First-principles data

diamond-cubic Ge (space group Fd-3m), As on Ge's site next to In on Ge's site, in its lowest form at each charge by DFT-r2SCAN => P_min (q = 0), lowest principal value of the elastic dipole tensor Pij (P > 0 for expansion) 5.0 eV, median of the three elastic dipole tensor eigenvalues for the defect with charge 0 (positive when the crystal tends to expand) 5.6 eV, largest principal value of the elastic dipole tensor in charge state 0 (positive for lattice expansion) 5.6 eV
amorphous In-Ga-Zn oxide (In:Ga:Zn = 1:1:4), O atom (bonded to 2 Ga and 2 Zn; to 2 Ga and 1 Zn without the defect; 3.45 Å from the defect) at an O vacancy holding one H (charge +1; as H on metal; the missing O was bonded to 2 Ga and 2 Zn; nearest metals Ga at 1.8 Å, Ga at 1.9 Å, Zn at 2.5 Å, Zn at 2.7 Å and Zn at 3.3 Å) by DFT-r2SCAN (remark: such values missed their lab check; a learned potential made the glass; includes a lasting rearrangement of the glass) => ¹⁷O QCC (C_Q) 3.90 MHz, quadrupolar asymmetry parameter ηQ 0.82
Ta2C (space group No. 164), Pt diffusion via vacancies, occupying the Ta lattice site, associated with a missing Ta atom by PBEsol on r2SCAN geometries (remark: not checked against measurements; the host rearranges differently round the pair and the lone vacancy) => impurity–vacancy binding energy (positive if attractive) 1.14 eV
hexagonal La2O3 (space group P-3m1), N on O's site next to Si on La's site, charge +3, spin 1/2, on the O site with 4 La at a mean 2.39 Å, about C1 symmetry, nucleus: La with 7 O at 2.30 to 2.86 Å, 3.63 Å from the atom with the most spin by r2SCAN on HSE06 geometries (remark: the isotropic part lacks core polarization) => isotropic hyperfine constant a_iso of ¹³⁹La 11.2 MHz, ¹³⁹La dipolar hyperfine term A_dip (A∥ = A_iso + 2A_dip) 3.73 MHz
Ta (space group Im-3m), free-standing 1.97 nm diameter [111] nanowire, 48 atoms per repeat by DFT-r2SCAN (remark: its moments are unsure; another spin state competes) => density of states at the Fermi level 1.03 states/(eV atom)
the gas-phase abstraction Al(CH3CH(CH3)O)(CH3)2 + CF3 → Al(CH3CH(CH3)O)(CH2)(CH3) + CHF3 by transition-state theory with Eckart tunneling on PBE0-D3(BJ)//ωB97X-D3(BJ) => log10 k at 100 °C (high-pressure limit, k in cm³ molecule⁻¹ s⁻¹) -17.8, log10 k at 200 °C (high-pressure limit, k in cm³ molecule⁻¹ s⁻¹) -17.4, log10 k at 300 °C (high-pressure limit, k in cm³ molecule⁻¹ s⁻¹) -17.0, log10 k at 400 °C (high-pressure limit, k in cm³ molecule⁻¹ s⁻¹) -16.8
magnesium-doped BeO, hexagonal BN-like polymorph with planarity enforced, 8.33% cation-site doping, zero stress, one Be44Mg4O48 special quasirandom structure (SQS) by DFT (LDA) (remark: not checked against measurements) => energy difference from the wurtzite phase, E − E_wurtzite 298.8 meV per formula unit
ordered Ga0.875Al0.125As (space group No. 216), point defect O_i, chemically ordered alloy by DFT-HSE06 (remark: a lower state may be missing; spin-orbit coupling matters here, and is left out; a charge may not be stable; this method missed its lab check) => charge-state transition level (0/2-) referenced to the VBM 1.37 eV, charge-state transition level (0/2-) under the CBM 0.11 eV
Co substituting for Ti at the (131) twin boundary in C54 TiSi2, 1.37 solute atoms per nm², with a the shortest axis and c the longest by PBEsol + Landauer transport (remark: the same calculation in r2SCAN missed its lab check on pure metals' clean boundaries; may not be converged) => change in specific resistance relative to the clean grain boundary 0.080 fΩ m², ASR (area-specific resistance) 2.00 fΩ m², mean probability of electron backscattering at the interface 55.5 %, ballistic Landauer conductance per unit area 0.2776 ×10¹⁵ S/m²
bixbyite In2O3, point defect Ag_In, charge -1, spin 1/2, on the In site with 6 O at a mean 2.19 Å, about C2 symmetry, nucleus: In with 6 O at 2.14 to 2.24 Å, 3.77 Å from the atom with the most spin, mean of 2 alike by DFT-HSE06 (remark: the isotropic part lacks core polarization) => ¹¹⁵In hyperfine A-tensor eigenvalue with the smallest absolute value -14.1 MHz, ¹¹⁵In A-tensor principal component (middle in magnitude) -18.5 MHz, A(¹¹⁵In) principal value (largest in magnitude) -18.8 MHz
Ni2Si (space group No. 62), point defect In_Ni, energetically preferred site among the inequivalent ones by DFT-r2SCAN => Bader charge on In 0.63 e, μ(In) 0 μ_B, relaxation volume 12.5 Å^3, shortest indium-nickel distance 2.57 Å, shortest indium-silicon distance 2.59 Å
Sc at the [001] Σ13 (510) symmetric tilt grain boundary in bcc Mo, solute on the most highly compressed Mo site, 0.76 nm² of boundary per solute atom by DFT-r2SCAN (remark: this method missed its lab check) => segregation energy relative to a substitutional site in bulk Mo (negative = favorable segregation) 0.38 eV
Hf0.5Zr0.5O2 in the centrosymmetric orthorhombic Pbcn structure with scandium substituting for 3.12% of the cations and fluorine for 1.56% of the anions, zero stress, one Zr16Hf15ScO63F special quasirandom structure (SQS) by r2SCAN+rVV10 (remark: not checked against measurements) => shortest axis of the pseudocubic unit cell 4.953 Å, second-longest pseudocubic lattice parameter 5.206 Å, length of the longest pseudocubic cell edge 5.689 Å
amorphous InGaZnO4 with an amorphous HfO2 overlayer, model's 4 O atoms bonded to two Hf and one Zn in the amorphous HfO2 in a stack by PBEsol on HSE06 geometries (remark: atoms' shifts narrowly missed their lab check; one small model of the interface) => mean O 1s chemical shift (initial state) from the average binding energy in the bulk-like region of the amorphous HfO2 0.10 eV, lowest initial-state O 1s BE shift with respect to the average line position inside the a-HfO2 -0.13 eV, highest initial-state O 1s CLS from the average line in the interior of the amorphous HfO2 0.38 eV
an N vacancy near the interface of SiO2 on Si3N4 (model 2), 0.0 Å into the amorphous Si3N4 from interface 1 by DFT-HSE06 (remark: one site in one model; a metastable level; the defect moves or rebonds away from this site; includes a wider rearrangement of the stack; its rebonding leaves an atom further out short of a bond; an unsure charge correction; this method missed its lab check) => trap energy ET − EV for the +3/+2 transition, with respect to the a-Si3N4 valence band 1.29 eV
α-cristobalite SiO2(101) with 4.9 single silanols per nm², etch step (*O)SiF(CH3)2 + HF(g) + H2O(g) → *OH + H2O(g) + SiF2(CH3)2(g) (HF breaking the last Si-O back bond, with H2O as the proton's relay), 1.63 nm² cell by HSE06-D3(BJ)//r2SCAN+rVV10 with a CCSD(T) cluster correction (remark: r2SCAN+rVV10 missed its lab check on barriers) => Ea (from the adsorbed state) 1.01 eV, TS energy relative to isolated reactants -0.19 eV, E(TS) − E(adsorbed products) 0.95 eV, effective activation energy Ea,eff (largest rise from any state to any subsequent state, desorption included) 1.27 eV
zinc-blende InP, point defect P_In, charge +1, spin 1/2, about C3v symmetry, nucleus: P with 4 P at 2.28 to 2.61 Å, part of the defect, 2.61 Å from the atom with the most spin by PBEsol on HSE06 geometries (remark: its structure isn't quite that of the measured centre; the isotropic part lacks core polarization; in a test radical the isotropic part was over 25% off the all-electron value) => A_iso(³¹P) 2164 MHz, axial hyperfine parameter b of phosphorus-31 (with A∥ = a + 2b) 18.6 MHz
zinc-blende SiGe (space group F-43m), Hg on Si's site, an ordered alloy, charge -1, spin 1/2, about Cs symmetry, nucleus: Hg with 4 Ge at 2.50 to 2.63 Å, part of the defect, 2.63 Å from the atom with the most spin by DD-PBE0 on HSE06 geometries (remark: sensitive to the k-mesh; the isotropic part lacks core polarization) => isotropic ¹⁹⁹Hg hyperfine coupling a -208 MHz, anisotropic ¹⁹⁹Hg hyperfine constant b (A∥ = a + 2b) 119 MHz
AlN(10-10), with one NH2 on each top Al and one H on each top N, reaction N-H* + SiH3(NiPr2) → N-SiH3* + HNiPr2 (first ligand exchange), 0.93 nm² cell by RPBE//r2SCAN+rVV10 (remark: r2SCAN+rVV10 missed its lab check on barriers; a higher saddle may lie on the way) => forward barrier, highest climb from a minimum to a saddle point 1.51 eV, ETS relative to separated reactants 1.90 eV, reverse barrier (largest rise from a minimum to a saddle) 1.54 eV
N_O in amorphous Ga-Zn oxide (Ga:Zn = 1:1), substitution at O sites coordinated to 1 Ga and 3 Zn, mean of 3 sites by DFT-HSE06 (remark: a learned potential made the glass; not checked against measurements, and a related check on crystals missed; the RPA puts such levels lower in energy) => charge-state transition level (1+/1-) under the CBM 1.24 eV
MnCl2 bulk phase (space group R-3m), etch reaction MnCl2(s) + 2 HI(g) → MnI2(g) + 2 HCl(g) by ωB97M-V//r2SCAN+rVV10 (remark: only r2SCAN+rVV10 has a lab check's verdict) => overall reaction energy per removed atom 2.20 eV
GaSb (space group No. 216), carbon on the antimony sublattice at the Sb-core 30° Shockley partial dislocation, Burgers vector 1/6⟨112⟩, line along ⟨110⟩, glide plane (111), core structure: glide set, with its core atoms paired along the line, one defect per 17.3 Å of line by HSE06 on r2SCAN geometries (remark: not checked against measurements; an electronic state is unsure) => thermodynamically stable defect charge state at the core, midgap Fermi level -1 e, most stable charge state in the bulk with the Fermi level at mid-gap -1 e
clean GaN(10-10), reaction NH3(g) → NH2* + H* (dissociative adsorption; NH2 goes to the Ga atom and H to the N atom) at two top atoms that face each other across a trough (bare Ga and bare N), 1.32 nm² cell by RPBE//r2SCAN+rVV10 (remark: r2SCAN+rVV10 missed its lab check on barriers) => Ea from the adsorbed state 0.20 eV, ETS relative to separated reactants -0.84 eV, Ea,rev 0.25 eV
InN(0001) surface with spectator H adatoms away from the reaction site, reaction GaCH3(g) + NH2* → NH(GaH(CH3))* (insertion in a surface bond) at a surface In atom, three-quarters of the surface atoms H-terminated, an adjacent In among them, A = 1.30 nm² per cell by r2SCAN+rVV10 (remark: its electronic state is in doubt; the path was followed in a higher electronic state; the surface has already gained unpaired spins; the surface rearranged as it relaxed) => ΔZPE‡ (transition state minus adsorbed state) -0.23 eV, ΔZPE_ads before reaction 0.13 eV